| compound | symmetry | theory | calculated E_g [eV] |
|---|---|---|---|
| RbGe | P-62m | DFT (LDA) | 0.96 |